Simulation summary

InGaZnO₄ quenched into the amorphous state at 270 K ps⁻¹, O atom (neighbours Zn at 1.93 Å (which has 4 O), Zn at 2.05 Å (4 O), In at 2.18 Å (6 O), In at 2.39 Å (6 O); 2.59 Å from the defect) at an O vacancy (charge 0; the missing O was bonded to 1 In, 1 Ga and 2 Zn; nearest metals Ga at 1.5 Å, Zn at 1.8 Å, In at 2.3 Å, Zn at 2.6 Å and Ga at 3.4 Å), 1 eV broadening applied, energy calibrant: measured ZnO peak | LAK with a full core hole on r2SCAN geometries (remark: not checked against measurements; a learned potential made the glass; the structure isn't a minimum in HSE06; includes a lasting rearrangement of the glass) | cross section at the 1st of 3 maxima in the O K-edge NEXAFS spectrum 0.92 Mb | oxygen K-edge photoabsorption cross section at peak 2 of 3 0.69 Mb | O K-edge XANES intensity at the top of peak 3 of 3 (as a cross section) 0.57 Mb